r2SCAN with spin–orbit coupling gives Ba5Sb2O2 [P4/mmm, #123] (remark: The undoped crystal's own electrons and holes change the coefficient by 10 μV/K or more up to 10¹⁸ per cm³ at 600 K and up to 10¹⁹ at 900 K, and the second set's often at heavier doping and lower temperature too. Those values hang on the gap, and on giving electrons and holes the same relaxation time. r2SCAN usually makes a gap too narrow. HSE06 gives these bands a gap of 0.68 eV) an intrinsic thermopower at 300 K of 12 μV K⁻¹.